DFT results

[DD-PBE0 on HSE06 geometries] monoclinic hafnium(IV) oxide (#14), (S_O + Sr_Hf) complex, charge -1, spin 1/2, on the O site with 3 Hf at a mean 2.08 Å, about C1 symmetry, nucleus: O with 3 Hf at 2.06 to 2.25 Å and 1 S at 2.33 Å, 2.33 Å from the atom with the most spin (remark: this charge is never the stable one): Fermi contact hyperfine coupling a_iso of ¹⁷O = -56.3 MHz, A_dip(¹⁷O) (A∥ = A_iso + 2A_dip) = -47.2 MHz, CQ(¹⁷O) = -3.07 MHz, spin-up minus spin-down electron count in the atom's Voronoi cell = 0.280 electrons